First-principles data

In3AlAs2Sb2 [Pmm2], +2% uniaxial strain along [010]
functional: r2SCAN
energy difference ΔE with respect to the unstrained lattice: 2.737 meV atom⁻¹
σ (uniaxial, tension positive): 1.441 GPa